First-principles data

| compound | case | method | remark | result |
|---|---|---|---|---|
| SnSe₂ bilayer with antiparallel layers shifting laterally from AbC AcB to AbC BaC stacking order | stacking listed bottom to top, anions in uppercase | HSE06-D3(BJ) on r²SCAN+rVV10 geometries | not checked against measurements | change in the electrostatic potential step (vacuum above minus below) -28.9 mV; switchable 2D polarization (half the magnitude of the change in the vertical dipole per area) 0.128 pC/m |
| ZrSe₂ bilayer with antiparallel layers shifting laterally from AbC AcB to AbC BaC stacking order | stacking listed bottom to top, anions in uppercase | r²SCAN+rVV10 | not checked against measurements | change in the electrostatic potential step (vacuum above minus below) -128.4 mV; switchable 2D polarization (half the magnitude of the change in the vertical dipole per area) 0.569 pC/m; interlayer binding energy 16.51 meV/Å²; sliding barrier 13.07 meV per unit cell; sliding barrier per area 1.050 meV/Å²; peak interlayer shear stress 241 MPa |
| HfS₂ bilayer with antiparallel layers shifting laterally from AbC AcB to AbC BaC stacking order | vertical pressure Pz = 1 GPa, site labels in bottom-up order, uppercase anions | HSE06-D3(BJ) on r²SCAN+rVV10 geometries | not checked against measurements | change in the electrostatic potential step (vacuum above minus below) -52.6 mV; switchable 2D polarization (half the magnitude of the change in the vertical dipole per area) 0.233 pC/m |
| a bilayer of WSSe (S-W-Se from the bottom) on MoSSe (Se-Mo-S from the bottom) sliding from AbA BaB to AbA CbC stacking | sites lettered from the bottom, anions in capitals, strained to a common lattice | HSE06-D3(BJ) on r²SCAN+rVV10 geometries | not checked against measurements | change in the electrostatic potential step (vacuum above minus below) 1.2 mV; switchable 2D polarization (half the magnitude of the change in the vertical dipole per area) 0.005 pC/m |
| an antiparallel bilayer of HfSe2 sliding from AbC AcB to AbC BaC stacking | at -4% biaxial strain, sites lettered from the bottom, anions in capitals | DFT (LDA) | not checked against measurements; rough, as the gap is nearly or fully closed | change in the electrostatic potential step (vacuum above minus below) -59.1 mV; switchable 2D polarization (half the magnitude of the change in the vertical dipole per area) 0.262 pC/m; sliding barrier 11.74 meV per unit cell; sliding barrier per area 1.090 meV/Å²; peak interlayer shear stress 269 MPa |
| a parallel bilayer of MoS2 sliding from AbA BcB to AbA CaC stacking | at -1% biaxial strain, sites lettered from the bottom, anions in capitals | HSE06-D3(BJ) on r²SCAN+rVV10 geometries | not checked against measurements | change in the electrostatic potential step (vacuum above minus below) 94.0 mV; switchable 2D polarization (half the magnitude of the change in the vertical dipole per area) 0.416 pC/m |
| a bilayer of α-In2Se3 (fourfold side down) on α-In2Se3 (fourfold side up) sliding from AcBbA BcCaB to AcBbA CaAbC stacking | at +2% biaxial strain, sites lettered from the bottom, anions in capitals | HSE06-D3(BJ) on r²SCAN+rVV10 geometries | not checked against measurements; a layer's own planes slip at some shifts, so it may keep its form only by symmetry | change in the electrostatic potential step (vacuum above minus below) -25.6 mV; switchable 2D polarization (half the magnitude of the change in the vertical dipole per area) 0.113 pC/m |